Ziman's formula (on r²SCAN's electron-phonon coupling, with PBEsol's spin-orbit correction) gives Ni6TaTi (P-6m2) a rise of the phonon-limited resistivity with temperature at 300 K in r2SCAN, with any correction for spin-orbit coupling of 0.378 % per K.
Ziman's formula (on r²SCAN's electron-phonon coupling, with PBEsol's spin-orbit correction) predicts that ZnY2Te (Cmcm) has a rise of the phonon-limited resistivity with temperature at 300 K in r2SCAN, with any correction for spin-orbit coupling of 0.346 % per K.
Ziman's formula (on r²SCAN's electron-phonon coupling, with PBEsol's spin-orbit correction) gives Y3SnC (Pm-3m) a rise of the phonon-limited resistivity with temperature at 300 K in r2SCAN, with any correction for spin-orbit coupling of 0.378 % per K.
Ziman's formula (on r²SCAN's electron-phonon coupling, with PBEsol's spin-orbit correction) predicts that Bi3Sc4Se (P4/mmm) (spin-orbit: if heavy) has a rise of the phonon-limited resistivity with temperature at 300 K in r2SCAN, with any correction for spin-orbit coupling of 0.347 % per K.